Compound, Symmetry, Functional, c44 [GPa], Poisson's ratio (Hill), Isotropic aggregate V_P [km/s], "Speed of sound (shear waves, polycrystal) [km/s]", Θ_D (elastic) [K]
MgY2GaO, P4/mmm, MACE-MPA-0 (machine-learned potential), 61.19, 0.242, 5.515, 3.216, 396.8